Simulation summary

Calculations on one Rh atom on free-standing pristine monolayer h-BN, at 6% biaxial tension (adatom at its adsorption site, supercell with 72 sheet atoms) with r²SCAN+rVV10 yield a highest filled level relative to the vacuum (on the atom's side) of -4.49 eV and a lowest empty level relative to the vacuum (on the atom's side) of -3.30 eV. Calculations on one Ar atom on free-standing graphene with a six-atom hole (one ring) whose 6 rim atoms each carry one H with RPBE-D3(0) on r²SCAN+rVV10 geometries (remark: r2SCAN+rVV10 missed its lab check on the few such cases measured; partly strain, at r2SCAN+rVV10's lattice constant) yield an energy relative to the free gas (at the transition state for passing through) of 2.04 eV and a barrier to pass through the sheet from its physisorption well of 2.16 eV. Calculations on a single Sn atom on free-standing graphene with a V4 pore formed by removing a C atom together with its three nearest neighbours, 6 rim atoms each capped by one H with r²SCAN+rVV10 (remark: not checked against measurements) yield a barrier to pass through the sheet from where it lands of 1.52 eV. Calculations on the aqueous cleavage of the Ge-Ge bond of GeF3-GeH3 (a cluster model of germanium) by F⁻ (3 further explicit waters, etchant at 1 mol/L, an alternative to the lowest path found, associative path) with LC-ωPBE-D3(BJ)/SMD//B3LYP-D4 (remark: this method missed its lab check; rough, as a constrained structure stands in for a saddle; ωB97M-V's barriers for Ge and SiGe are far above those from measured etch rates) yield a Gibbs energy barrier at 25 °C (largest rise from the reactants or any minimum reached first) of 157.5 kJ/mol. Calculations on the reaction O-H* + Ru(tmm)(CO)3 → O-Ru(CO)3(tmm·H)* (Ru(tmm)(CO)3 = tricarbonyl(trimethylenemethane)ruthenium) at a full inhibitor layer of CF3COOH (bound by CF3COOH + OH* → C2O2F3* + H2O; 3.4 per nm²), less one molecule per cell, on amorphous SiO2 with 4.1 OH per nm² (1.45 nm² cell, gas at 10 Pa) with transition-state theory on r²SCAN+rVV10 (remark: not checked against measurements; from a constrained structure, not a true saddle; one patch of a glass that a learned potential made; the product can fall back, so it assumes a further step that takes 1 s; the slab has a lower form; with estimated vibrations) yield a log10 of the net rate per site in s⁻¹, ignoring competing reactions (150 °C) of -12.3, a log10 of the net rate per site in s⁻¹, ignoring competing reactions (250 °C) of -12.7 and a log10 of the net rate per site in s⁻¹, ignoring competing reactions (350 °C) of -13.0. With rev-vdW-DF2, we obtain for the reaction AlH2(acac)* → AlH2* + acac* on Al-terminated θ-CuAl2(001) (acac: acetylacetonate) (remark: this method missed its lab check; the surface itself rearranges; DFT didn't follow the whole path) an activation barrier from the adsorbed reactant of 0.99 eV. Calculations on a free-standing 0.44 nm diameter [111] nanowire of RuAl (space group Pm-3m) (6 atoms per repeat, as Al3Ru3) with RPBE on rescaled r²SCAN geometries yield a largest atomic magnetic moment of 0.76 μB, a lowest atomic magnetic moment (negative if opposed to the largest) of -0.02 μB and a net sum of the atomic magnetic moments (per 6-atom cell) of 2.22 μB. Calculations on the gas-phase reaction ZnH(OMe) → Zn + MeOH with r²SCAN-D4//PBE0-D3(BJ) (remark: not checked against measurements) yield a reaction enthalpy at 298 K of 43.0 kJ/mol.